compound & system & theory & remark & result \\
\hline
isolated neutral H–Ta diatomic system & lowest electronic state found, positive if the Ta end is positive & scalar-relativistic r2SCAN & - & net electric dipole at a pair distance of 0.07 Å -0.18 D; net electric dipole at a pair distance of 0.1 Å -0.17 D; net electric dipole at a pair distance of 0.125 Å -0.17 D; net electric dipole at a pair distance of 0.15 Å -0.17 D; net electric dipole at a pair distance of 0.2 Å -0.18 D; net electric dipole at a pair distance of 0.25 Å -0.15 D \\
isolated neutral F–Mg diatomic system & lowest electronic state found, positive if the Mg end is positive & scalar-relativistic r2SCAN & - & net electric dipole at a pair distance of 0.1 Å 2.36 D; net electric dipole at a pair distance of 0.15 Å -0.82 D; net electric dipole at a pair distance of 0.2 Å -0.98 D; net electric dipole at a pair distance of 0.25 Å -0.56 D; net electric dipole at a pair distance of 0.3 Å -0.42 D; net electric dipole at a pair distance of 0.35 Å -1.35 D \\
gaseous As(iPr)Cl2 & name: dichloro(isopropyl)arsine & ωB97M-V without VV10//ωB97X-D3(BJ) & - & total dipole moment 2.88 D \\
gaseous [Sb(OtBu)3]2 & - & PBE0-D3(BJ) & - & total dipole moment 0.00 D; HOMO level -6.76 eV; computed frontier orbital energy gap 6.24 eV; ZPVE 1980.5 kJ/mol; S°(298 K) 1064 J/(mol K); harmonic IR peak position of the most intense band 970 1/cm \\
gaseous Ti(OMe)4 & name: tetramethoxotitanium & ωB97M-V without VV10//ωB97X-D3(BJ) & - & total dipole moment 0.03 D \\
gaseous B(SiH3) & name: (silyl)boron & ωB97M-V without VV10//ωB97X-D3(BJ) & a structure keeps a stray imaginary mode & total dipole moment 1.49 D \\
gaseous GeHMe2 & name: hydridodimethylgermanium & ωB97M-V without VV10//ωB97X-D3(BJ) & - & total dipole moment 0.75 D \\
isolated neutral Rb–Ru diatomic system & lowest electronic state found, positive if the Ru end is positive & scalar-relativistic r2SCAN & - & net electric dipole at a pair distance of 0.7 Å 0.16 D; net electric dipole at a pair distance of 0.8 Å -0.79 D; net electric dipole at a pair distance of 0.9 Å -0.58 D; net electric dipole at a pair distance of 1 Å 0.21 D; net electric dipole at a pair distance of 1.1 Å 0.27 D; net electric dipole at a pair distance of 1.2 Å 0.55 D \\
gaseous WF5 & - & PBE0-D3(BJ) & - & permanent electric dipole moment 0.72 D; HOMO energy -6.92 eV; computed HOMO-LUMO gap (E_LUMO − E_HOMO) 3.11 eV; zero-point vibrational energy 27.9 kJ/mol; S°(298 K) 373 J/(mol K) \\
gaseous SiFI & name: fluoroiodosilylene & ωB97M-V without VV10//ωB97X-D3(BJ) & - & total dipole moment 1.24 D \\
gaseous GaOBr & name: bromooxogallium & ωB97M-V without VV10//ωB97X-D3(BJ) & - & total dipole moment 4.08 D \\
gaseous Zn(OEt) & name: ethoxozinc & ωB97M-V without VV10//ωB97X-D3(BJ) & - & total dipole moment 1.52 D \\
gaseous Ru(dmae)2 & name: bis(2-dimethylaminoethoxo)ruthenium & ωB97M-V without VV10//ωB97X-D3(BJ) & a ground state's spin is unsure & total dipole moment 0.06 D \\
gaseous RhCp(CO)(OH2) & name: aqua(carbonyl)(cyclopentadienyl)rhodium & ωB97M-V without VV10//ωB97X-D3(BJ) & - & total dipole moment 3.06 D \\
gaseous WH(O)2Cl & - & ωB97X-D3(BJ) & - & permanent dipole moment 2.14 D \\
an isolated pair of neutral Pd and Sb atoms & lowest electronic state found, positive if the Sb end is positive & scalar-relativistic r2SCAN & - & net electric dipole at a pair distance of 2.4 Å -1.70 D \\
gaseous W(OMe)2 & name: dimethoxotungsten & ωB97M-V without VV10//ωB97X-D3(BJ) & a ground state's spin is unsure & total dipole moment 0.01 D \\
gaseous Hf(Si(OSiH3)3)CpCl2 & - & ωB97X-D3(BJ) & - & permanent dipole moment 3.60 D \\
isolated neutral Nb–Cs diatomic system & lowest electronic state found, positive if the Cs end is positive & scalar-relativistic r2SCAN & - & net electric dipole at a pair distance of 0.8 Å 2.39 D; net electric dipole at a pair distance of 0.9 Å 3.31 D; net electric dipole at a pair distance of 1 Å 3.46 D; net electric dipole at a pair distance of 1.1 Å 2.71 D; net electric dipole at a pair distance of 1.2 Å 1.72 D; net electric dipole at a pair distance of 1.3 Å 0.65 D \\
gaseous RuO2(SiH3O)2 & - & ωB97X-D3(BJ) & - & permanent dipole moment 1.76 D \\
gaseous In(CH2SiMe3)Cl2 & - & PBE0-D3(BJ) & - & total dipole moment 4.35 D; HOMO level -8.10 eV; computed frontier orbital energy gap 6.43 eV; ZPVE 366.4 kJ/mol; S°(298 K) 509 J/(mol K); harmonic IR peak position of the most intense band 865 1/cm \\
isolated neutral He–Se diatomic system & lowest electronic state found, positive if the Se end is positive & scalar-relativistic r2SCAN & - & net electric dipole at a pair distance of 2.2 Å -0.44 D; net electric dipole at a pair distance of 2.4 Å -0.29 D; net electric dipole at a pair distance of 2.6 Å -0.19 D; net electric dipole at a pair distance of 2.8 Å -0.12 D \\
gaseous In(nacnac)3 & nacnac: N,N'-dimethyl-2,4-pentanediiminato & PBE0-D3(BJ) & - & total dipole moment 0.02 D; HOMO level -4.99 eV; computed frontier orbital energy gap 4.57 eV; ZPVE 1528.3 kJ/mol; S°(298 K) 856 J/(mol K); harmonic IR peak position of the most intense band 1561 1/cm \\
gaseous MoH(SiH3O)Cl3 & - & ωB97X-D3(BJ) & - & permanent dipole moment 3.99 D \\